Computed values

| compound | system | method | remark | log10 of the ratio of the uptake rate on Cu(111) to that on Ta₂O₅ at 150 °C | log10 of the ratio of the uptake rate on Cu(111) to that on Ta₂O₅ at 250 °C | log10 of the ratio of the uptake rate on Cu(111) to that on Ta₂O₅ at 350 °C |
|---|---|---|---|---|---|---|
| clean copper (111) versus OH-terminated amorphous Ta₂O₅ (4.7 OH/nm²) | initial uptake of Hf(NO3)4 with no inhibitor, under 10 Pa of precursor | transition-state theory on r2SCAN+rVV10 (no better than guessing on published processes) | this method missed its lab check on sticking probabilities; first steps on ideal surfaces, not a film's selectivity; one patch of a glass that a learned potential made; the slab has a lower form; this approach missed its lab check on selectivity; uptake on Cu(111) may be too high; uptake on Ta2O5 may be too high | 0.0 | 0.0 | 0.0 |